Computed values

Crystal & Space group & Case & Functional & Remark & Result \\
\hline
4H-SiC & P63mc & Rh on Si's site, 4H polytype, charge 0, spin 1/2, on the hexagonal site of Si, about Cs symmetry, nucleus: C with 4 Si at 1.88 to 1.89 Å, 4.76 Å from the atom with the most spin & hybrid DFT (HSE06) & - & ¹³C isotropic hyperfine parameter a_iso 14.9 MHz; dipolar part of the ¹³C hyperfine interaction, (A∥ − A_iso)/2 1.89 MHz; integrated spin magnetization in the atom's Voronoi volume 0.019 electrons; integrated s spin density inside the atomic PAW sphere 0.002 electrons; l = 1 component of the spin population in the atom's PAW sphere 0.010 electrons \\
C & Fd-3m & substitutional vanadium, charge 0, spin 1/2, about D2d symmetry, nucleus: C with 4 C at 1.51 to 1.56 Å, 2.56 Å from the atom with the most spin, mean of 4 alike & PBEsol on HSE06 geometries & not a gapped ground state in this method & ¹³C isotropic hyperfine parameter a_iso 6.93 MHz; dipolar part of the ¹³C hyperfine interaction, (A∥ − A_iso)/2 1.08 MHz; integrated spin magnetization in the atom's Voronoi volume 0.004 electrons \\